DFT results

Task: estimate the a collision-limit estimate on r2SCAN-D4//PBE0-D3(BJ) result for the gas-phase reaction SiH3(iPr-amd) → SiH3 + iPr-amd (iPr-amd: N,N'-diisopropylacetamidinato) (remark: not checked against measurements).
Answer: maximum possible log10 k∞ at 200 °C, k∞ in s⁻¹ -18.7, maximum possible log10 k∞ at 300 °C, k∞ in s⁻¹ -12.0 and maximum possible log10 k∞ at 400 °C, k∞ in s⁻¹ -7.3

Task: estimate the RPBE on rescaled r2SCAN geometries result for the V_Ni–F complex in nickel silicide (Ni3Si) [Pm-3m, cubic] (1 Si and 2 Ni around the fluorine atom) (remark: not checked against measurements).
Answer: binding energy of interstitial fluorine to the vacancy excluding ZPE (positive for attraction) 2.13 eV and zero-point-corrected vacancy binding energy E_bind of interstitial F (ZPE from r2SCAN, positive when binding is favorable) 2.15 eV

Q: What does PBEsol + transition-state theory with r2SCAN vibrations give for HfAl [Cmcm] (stoichiometric crystal) (remark: the same calculation in r2SCAN missed its lab check on diffusion in compounds; a lower path may exist)?
A: The diffusion activation energy Q in the c direction at 300 °C for net transport of entire formula units (not tracer diffusion) is 4.00 eV, the log10[D_f.u. (cm² s⁻¹)] for net mass transport, not tracer diffusion, at 100 °C, ∥ c is -54.8, the log10[D_f.u. (cm² s⁻¹)] for net mass transport, not tracer diffusion, at 300 °C, ∥ c is -35.9 and the log10[D_f.u. (cm² s⁻¹)] for net mass transport, not tracer diffusion, at 400 °C, ∥ c is -30.7.

Task: estimate the rev-vdW-DF2//r2SCAN+rVV10 result for the etch step (*Si)2SiF2 + HF(g) + HF(g) → (*Si)SiF3 + *SiH + HF(g) (HF breaking the Si-Si back bond, with a second HF as the proton's relay; once the site has reacted with 1 HF) on H-terminated Si(111) with one H per top-layer Si atom (1.15 nm² surface cell) (remark: r2SCAN+rVV10 missed its lab check on barriers).
Answer: barrier height measured from the adsorbed state 1.42 eV, energy of the TS referenced to the separated reactants 0.75 eV and transition-state energy relative to the adsorbed products 2.03 eV

Q: What does r2SCAN+rVV10 give for (benzene)(1,3-cyclohexadiene)ruthenium adsorbed on β-Si3N4(0001) with 6.0 NH2 and 6.0 NH per nm² (coverage 0.67 × 10¹⁴ cm⁻², molecular state) (remark: not checked against measurements)?
A: The E_ad (negative values indicate attraction to the surface) is -0.68 eV.

Task: estimate the optB88-vdW//rev-vdW-DF2 result for the bond scission of adsorbed Ta(CH3)2Cl that gives Ta(CH3)Cl* and CH3* on the Al-terminated (110) surface of Al3Ta (remark: the same calculation in rev-vdW-DF2 missed its lab check; the saddle is mainly another motion than the bond's breaking).
Answer: forward barrier E_a,fwd, referenced to the adsorbed reactant 0.52 eV

Task: estimate the DFT-PBEsol result for Ge on Sb's site in AlSb [F-43m] (charge -1).
Answer: Ge–Al distance to the 4 nearest Al neighbors 2.48 Å and stretching force constant between germanium and each of its 4 nearest aluminum atoms 5.9 eV/Å²

Task: estimate the DFT-r2SCAN result for a Zn atom (bonded to 4 O; 2.82 Å from the defect) at an O vacancy holding one H (charge +1; as H on metal; the missing O was bonded to 1 Ga and 2 Zn; nearest metals Ga at 1.8 Å, Zn at 2.1 Å, Zn at 2.8 Å, In at 3.1 Å and Ga at 3.7 Å) in low-density amorphous InGaZnO4 (4.75 g/cm³) (remark: such values missed their lab check; a learned potential made the glass).
Answer: electric quadrupole interaction constant C_Q(⁶⁷Zn) 25.6 MHz and asymmetry η_Q of the quadrupole coupling tensor 0.64

Q: What does ωB97X-D3(BJ) give for gaseous TaCl5(NMe3) (name: pentachloro(trimethylamine)tantalum)?
A: The ∠(Cl–Ta–N)_max is 175 °.

Task: estimate the HSE06-D3(BJ)//r2SCAN+rVV10 result for the reaction O-H* + HfCp(NMe2)3 → O-Hf(C5H5)(NMe2)2* + HNMe2 (HfCp(NMe2)3 = (cyclopentadienyl)tris(dimethylamido)hafnium) at a full inhibitor layer of hexanethiol (bound by HexSH + OH* → C6H13S* + H2O; 4.2 per nm²), less one molecule per cell, on amorphous HfO2 with 6.7×10¹⁴ OH/cm² (1.19 nm² supercell) (remark: not checked against measurements; a surface atom is drawn up, over an unknown barrier; an unconfirmed saddle; one patch of a glass that a learned potential made).
Answer: transition-state energy referenced to the reactants at infinite separation 0.90 eV, barrier height measured from the adsorbed state 1.84 eV and increase in TS energy caused by the inhibitor, relative to the uninhibited surface, each at its best site 2.65 eV

Task: estimate the DFT-r2SCAN result for an O atom (neighbours Ga at 1.84 Å (which has 4 O), In at 2.08 Å (6 O), In at 2.10 Å (5 O); 2.47 Å from the defect) at an O vacancy (charge 0; the missing O was bonded to 3 In and 1 Ga; nearest metals Ga at 1.7 Å, In at 2.0 Å, In at 2.5 Å, In at 2.7 Å and In at 3.2 Å) in amorphous In-Ga mixed oxide with a molar In-to-Ga ratio of 1:1 (remark: not checked against measurements; a learned potential made the glass; it may ionize in a larger cell; with the core hole its sign may differ).
Answer: O 1s binding energy shift in the initial-state approximation, relative to the O mean in the pristine film 0.08 eV and O 1s binding energy shift in the initial-state approximation, relative to the same atom without the defect 0.30 eV

Task: estimate the ωB97M-V/SMD//B3LYP-D4 with no outer waters result for the aqueous conversion of [Ce(OH)4(H2O)2] (distorted octahedral, singlet) to [Ce(OH)4(H2O)] (trigonal bipyramidal, singlet) (balanced by liquid water) (remark: not checked against measurements).
Answer: standard Gibbs energy change at 25 °C 9.0 kJ/mol

Task: estimate the ωB97M-V/C-PCM//B3LYP-D4 result for the aqueous oxidation of the Si-H bond of Si(SiH3)(OH)2-H (a cluster model of silicon) by HO2⁻ (3 further explicit waters, etchant at 1 mol/L, multistep oxidation) (remark: this method missed its lab check; the change with temperature is unreliable).
Answer: log₁₀(k_TST/s⁻¹) per bond (80 °C, [etchant] = 1 M) 4.0

Q: What does scalar-relativistic r2SCAN give for an isolated system of one neutral yttrium atom and one neutral thallium atom (most stable electronic state found)?
A: The excitation energy from the lowest to the next electron configuration found at 0.35 Å is 0.34 eV, the excitation energy from the lowest to the next electron configuration found at 0.4 Å is 0.65 eV, the excitation energy from the lowest to the next electron configuration found at 0.45 Å is 0.90 eV, the excitation energy from the lowest to the next electron configuration found at 0.5 Å is 0.24 eV, the excitation energy from the lowest to the next electron configuration found at 0.6 Å is 0.44 eV and the excitation energy from the lowest to the next electron configuration found at 0.8 Å is 0.36 eV.

Q: What does HSE06+rVV10 on r2SCAN+rVV10 geometries give for one Al atom on suspended single-layer 1H-MoSe2 with one O substituting for Se on the upper side (relaxed adsorption geometry, approach from above, periodic sheet of 81 atoms)?
A: The HOMO energy relative to the vacuum level on the atom's side is -4.40 eV and the LUMO energy relative to the vacuum level on the atom's side is -3.91 eV.

Task: estimate the ωB97X-D3(BJ) result for gaseous TeOCl2⁻ (doublet, anion of: dichlorooxotellurium).
Answer: harmonic normal-mode frequency no. 1 of 6 counted from the lowest 76 cm⁻¹, harmonic normal-mode frequency no. 2 of 6 counted from the lowest 92 cm⁻¹, harmonic normal-mode frequency no. 3 of 6 counted from the lowest 207 cm⁻¹, harmonic normal-mode frequency no. 4 of 6 counted from the lowest 251 cm⁻¹, harmonic normal-mode frequency no. 5 of 6 counted from the lowest 253 cm⁻¹ and harmonic normal-mode frequency no. 6 of 6 counted from the lowest 858 cm⁻¹

Q: What does HSE06 on r2SCAN geometries give for a Ga atom (bonded to 4 O; 2.57 Å from the defect) at an O vacancy (charge 0; the missing O was bonded to 2 In and 1 Ga; nearest metals In at 1.7 Å, In at 1.7 Å, Ga at 2.6 Å, Ga at 3.1 Å and Ga at 3.3 Å) in amorphous In-Ga mixed oxide with a molar In-to-Ga ratio of 2:1 (remark: such values missed their lab check; a learned potential made the glass; it may ionize in a larger cell)?
A: The ⁷¹Ga quadrupolar coupling constant C_Q is -17.3 MHz.

Task: estimate the DFT-HSE06 result for Cl adatom on free-standing monolayer InSe (remark: such sites, shapes and spins missed their lab check).
Answer: total spin moment, charge state +1 0.0 μ_B, nearest-neighbour Cl–In distance in charge state +1 2.34 Å, Bader charge of Cl for the defect in charge state +1 -0.59 e, total spin moment, charge state 0 1 μ_B, nearest-neighbour Cl–In distance in charge state 0 2.34 Å and z(Cl) − z(outer atomic plane), charge state q = 0 2.75 Å

Task: estimate the r2SCAN+rVV10 result for CO_Se defect in free-standing single-layer 2H-MoSe2 (remark: such values missed their lab check).
Answer: E(+/0) - E_VBM -0.20 eV, E_CBM - E(+/0) 1.77 eV, CTL (+1/0) w.r.t. vacuum -5.78 eV, E(0/-) - E_VBM 1.01 eV, E_CBM - E(0/-) 0.56 eV and CTL (0/-1) w.r.t. vacuum -4.57 eV

Q: What does DFT-r2SCAN give for an interstitial C atom at the 48.9° asymmetric Σ51 grain boundary (1 -4 0)/(-10 -2 7) of bcc Mo (site 77 of 123, sorted from most to least stable with an ML potential, 0.81 solute atoms nm⁻²) (remark: not checked against measurements)?
A: The solute energy relative to that at its most favourable site in bulk Mo (negative values indicate a segregation tendency) is -0.77 eV.

Q: What does r2SCAN+rVV10 give for a short-circuited V(001)/BaTiO3(001)/V(001) capacitor with a tetragonal P4mm film (17 cation planes thick, ending in TiO2, bcc V strained to fit the film, abrupt single-domain model, planes counted from the interface that the polarization points away from) (remark: not checked against measurements; the electrode is strained by up to 5.9%)?
A: The layer-projected DOS at the Fermi energy, cation layer 7 is 0.029 per eV per cation, the layer-projected DOS at the Fermi energy, cation layer 8 is 0.00051 per eV per cation, the layer-projected DOS at the Fermi energy, cation layer 9 is 0.049 per eV per cation, the layer-projected DOS at the Fermi energy, cation layer 10 is 0.00089 per eV per cation, the layer-projected DOS at the Fermi energy, cation layer 11 is 0.090 per eV per cation and the layer-projected DOS at the Fermi energy, cation layer 12 is 0.0016 per eV per cation.

Task: estimate the PBEsol + Boltzmann transport with a constant mean free path result for CaAuGa intermetallic [Pnma, orthorhombic] (after r2SCAN structural relaxation, unit cell with b < a < c) (remark: not checked against measurements).
Answer: transverse ordinary magnetoresistance Δρ/ρ_0 (three-axis mean, B × mean free path = 100 T·nm) 3.0 %, transverse ordinary magnetoresistance Δρ/ρ_0 (three-axis mean, B × mean free path = 1000 T·nm) 54 %, longitudinal orbital MR (three-axis average, field × mean free path = 100 T nm) 1.3 % and longitudinal orbital MR (three-axis average, field × mean free path = 1000 T nm) 23 %

Q: What does rev-vdW-DF2 give for multilayer WS2 (layers: 5, stacking: AbA BcB AbA CaC AbA) (stacking order: bottom → top, anions: uppercase) (remark: not checked against measurements)?
A: The valence band edge referenced to the upper vacuum level is -5.346 eV and the conduction band edge with respect to the vacuum level above the slab is -4.279 eV.

Q: What does LAK on r2SCAN geometries give for an O atom (neighbours Ga at 1.89 Å (which has 4 O), In at 2.14 Å (5 O), In at 2.15 Å (5 O); 2.33 Å from the defect) at an O vacancy holding one H (charge -1; as H on metal; the missing O was bonded to 1 In, 1 Ga and 1 Zn; nearest metals In at 2.2 Å, In at 2.6 Å, Ga at 3.3 Å, Zn at 3.6 Å and Ga at 3.8 Å) in amorphous In-Ga-Zn oxide (In:Ga:Zn = 2:1:1) (remark: such values missed their lab check; a learned potential made the glass; it may ionize in a larger cell; metals trap two of the electrons, and in HSE06 such forms are almost never as stable as charge +1; includes a lasting rearrangement of the glass)?
A: The ¹⁷O quadrupole coupling constant (C_Q) is 5.60 MHz and the asymmetry η_Q of the quadrupole coupling tensor is 0.49.

Q: What does r2SCAN on HSE06 geometries give for a substitutional Mg atom (Mg_C) in diamond (C) (charge -1, spin 1/2, about C3v symmetry, nucleus: C with 4 C at 1.52 to 1.55 Å, 2.29 Å from the atom with the most spin, mean of 3 alike)?
A: The N↑ − N↓ in the atom's Voronoi cell is 0.042 electrons.

Task: estimate the transition-state theory on ωB97M-V//r2SCAN+rVV10 result for the reaction [C2H2N3]* + HfCl4 → Cl* + [C2H2N3]HfCl3 at a full inhibitor layer of 1,2,4-triazole (bound by triazole + OH* → C2H2N3* + H2O; 3.4 per nm²) on amorphous SiO2 with 4.1×10¹⁴ OH/cm² (A = 1.45 nm², P = 10 Pa) (remark: not checked against measurements; an unconfirmed saddle; one patch of a glass that a learned potential made; the slab has a lower form; with estimated vibrations).
Answer: log10 of the net turnover frequency in s⁻¹ at 150 °C, neglecting competing reactions -10.3, log10 of the net turnover frequency in s⁻¹ at 250 °C, neglecting competing reactions -5.9 and log10 of the net turnover frequency in s⁻¹ at 350 °C, neglecting competing reactions -3.0

Task: estimate the r2SCAN + T-matrix result for Au replacing C (Au_C) in zinc-blende SiC (charge state +3) (remark: not checked against measurements; the defect's scattering is probably a little low; a weak resonance can come from the cell's size).
Answer: resonant frequency of phonon–defect scattering 2.5 THz

Task: estimate the scalar-relativistic r2SCAN result for an isolated system of one neutral yttrium atom and one neutral lanthanum atom (lowest state found, repulsive part of V(R), classical collision of moving Y with stationary La, lab-frame projectile energy) (remark: not checked against measurements).
Answer: nuclear stopping cross section at 164 eV 442 eV Å², nuclear stopping cross section at 492 eV 831 eV Å², nuclear stopping cross section at 1640 eV 1490 eV Å² and nuclear stopping cross section at 4920 eV 2400 eV Å²

Task: estimate the r2SCAN+rVV10//rev-vdW-DF2 result for the reaction BO* → B* + O* on Si-terminated tetragonal WSi2(112) (remark: not checked against measurements; an adsorbed atom has sunk below the surface; the surface itself rearranges).
Answer: surface reaction energy ΔE, each adsorbate in its own cell 0.26 eV

Task: estimate the RPBE ΔSCF on r2SCAN+rVV10 geometries result for a Mo atom (in C5MoO5; bonded to 5 C, and to 2 Ni and 2 Al of the surface) of reacted Mo(CO)6 (split into C5MoO5 (on Al and Ni) and CO (on Ni)) on bare NiAl (110) substrate (coverage 1.08 × 10¹⁴ cm⁻²) (remark: not checked against measurements; other products may be lower; less sure for a transition metal in a compound).
Answer: Mo 3d5/2 chemical shift ΔE_B referenced to Mo with 6 C neighbours in hexacarbonylmolybdenum vapour after adding the work function of the surface without the adsorbate -1.85 eV

Q: What does DFT-r2SCAN give for an O atom (bonded to 4 In at 2.05 to 2.35 Å) in amorphous In2O3 (defect-free, quenched sample 2) (remark: such values missed their lab check; a learned potential made the glass)?
A: The ¹⁷O quadrupole coupling constant (C_Q) is -2.39 MHz and the asymmetry η_Q of the quadrupole coupling tensor is 0.56.

Task: estimate the r2SCAN (VASP) result for In on Ga's site at the antiphase boundary on (110) in GaSb [F-43m] (charge 0).
Answer: relaxation volume far from the fault 11.5 Å³